First-principles data

According to MS2, Ge3N4 [I-43d] (remark: doubtful: it includes the strain energy of another functional's geometry) has an E − E(P63/m) of 54.62 meV per atom.